{"formula": "monoclinic ZrO₂", "sg": "P2₁/c, monoclinic", "case": "scandium substituting for zirconium complexed with an interstitial hydrogen atom, charge -1, spin 1/2, about C1 symmetry, nucleus: O with 4 Zr at 2.16 to 2.28 Å, 3.98 Å from the atom with the most spin", "xc": "PBEsol on HSE06 geometries", "remark": "this charge is never the stable one", "isotropic ¹⁷O hyperfine coupling a [MHz]": 0.10, "axial ¹⁷O hyperfine coupling b (A∥ = a + 2b) [MHz]": -2.64, "net spin on the atom (in its Voronoi cell) [electrons]": 0.023}
{"formula": "α-Al₂O₃", "sg": "R-3c, rhombohedral", "case": "platinum substituting for aluminum, charge +2, spin 1/2, about C1 symmetry, nucleus: O with 4 Al at 1.85 to 2.00 Å, 3.49 Å from the atom with the most spin", "xc": "PBEsol on HSE06 geometries", "isotropic ¹⁷O hyperfine coupling a [MHz]": -2.26, "axial ¹⁷O hyperfine coupling b (A∥ = a + 2b) [MHz]": -6.77, "quadrupole coupling eQVzz/h of ¹⁷O [MHz]": 1.74, "net spin on the atom (in its Voronoi cell) [electrons]": 0.041}
{"formula": "alpha-quartz GeO2", "sg": "P3121", "case": "Al on Ge's site next to F on O's site, charge +1, spin 1/2, about C1 symmetry, nucleus: O with 1 Al at 1.69 Å and 1 Ge at 1.73 Å, 2.76 Å from the atom with the most spin", "xc": "DD-PBE0 on HSE06 geometries", "remark": "HSE06, which gave the structure, may spread the hole too far", "isotropic ¹⁷O hyperfine coupling a [MHz]": -9.73, "axial ¹⁷O hyperfine coupling b (A∥ = a + 2b) [MHz]": -9.75, "quadrupole coupling eQVzz/h of ¹⁷O [MHz]": -5.68, "net spin on the atom (in its Voronoi cell) [electrons]": 0.054}
{"formula": "monoclinic HfO2", "sg": "P21/c", "case": "Si on Hf's site next to interstitial N, charge +2, spin 1/2, about C1 symmetry, nucleus: O with 1 Si at 1.64 Å and 2 Hf at 2.08 to 2.15 Å, 2.68 Å from the atom with the most spin", "xc": "HSE06", "isotropic ¹⁷O hyperfine coupling a [MHz]": -3.79, "axial ¹⁷O hyperfine coupling b (A∥ = a + 2b) [MHz]": -2.44, "quadrupole coupling eQVzz/h of ¹⁷O [MHz]": -3.31, "field-gradient asymmetry η": 0.16, "net spin on the atom (in its Voronoi cell) [electrons]": 0.012, "net s spin on the atom (in its PAW sphere) [electrons]": 0.001}
{"formula": "monoclinic Ga₂O₃", "case": "iron substituting for gallium complexed with magnesium substituting for gallium, charge +1, spin 3/2, on the Ga site with 6 O at a mean 2.00 Å and the Ga site with 6 O at a mean 2.00 Å, about C1 symmetry, nucleus: O with 1 Fe at 1.75 Å, 1 Ga at 1.92 Å and 1 Mg at 2.17 Å, 1.75 Å from the atom with the most spin", "xc": "DD-PBE0 on HSE06 geometries", "remark": "the ground state is unsure", "isotropic ¹⁷O hyperfine coupling a [MHz]": -11.1, "axial ¹⁷O hyperfine coupling b (A∥ = a + 2b) [MHz]": 10.5, "quadrupole coupling eQVzz/h of ¹⁷O [MHz]": -7.27, "net spin on the atom (in its Voronoi cell) [electrons]": 0.144}
{"formula": "HfSiO₄", "sg": "I4₁/amd, tetragonal", "case": "copper substituting for hafnium, charge 0, spin 3/2, about Cs symmetry, nucleus: O with 1 Si at 1.63 Å, 1 Cu at 1.99 Å and 1 Hf at 2.14 Å, 1.99 Å from the atom with the most spin, mean of 2 alike", "xc": "DD-PBE0 on HSE06 geometries", "remark": "a lower, rearranged state exists; the ground state is unsure", "isotropic ¹⁷O hyperfine coupling a [MHz]": -20.0, "axial ¹⁷O hyperfine coupling b (A∥ = a + 2b) [MHz]": -14.3, "quadrupole coupling eQVzz/h of ¹⁷O [MHz]": 5.61, "net spin on the atom (in its Voronoi cell) [electrons]": 0.240}
{"formula": "HfZrO₄", "sg": "Pc, monoclinic", "case": "fluorine substituting for oxygen complexed with gallium substituting for hafnium, polar orthorhombic phase, Hf and Zr in alternate (001) planes, charge -1, spin 1/2, on the O site with 2 Hf and 1 Zr at a mean 2.11 Å, about C1 symmetry, nucleus: O with 1 Ga at 1.97 Å, 1 Hf at 2.09 Å and 1 Zr at 2.10 Å, 1.97 Å from the atom with the most spin", "xc": "r²SCAN on HSE06 geometries", "remark": "this charge is never the stable one; in a test radical the isotropic part was over 25% off the all-electron value", "isotropic ¹⁷O hyperfine coupling a [MHz]": -108, "axial ¹⁷O hyperfine coupling b (A∥ = a + 2b) [MHz]": -11.7}